{"compound": "Sb2Se2Te", "system": "freestanding sheet, two monolayers stacked with a 180° twist, selenium above tellurium", "method": "HSE06", "ionization potential (IP) [eV]": 5.53}